Calculated properties

According to r²SCAN, the (11-20) surface of BaAg35 (space group P-6m2) (remark: perhaps lowered by a distortion) has a surface energy of 0.7 J/m2.
At the r²SCAN level, Hf2S3 (space group No. 12) shows a volume of 20 Å³/atom.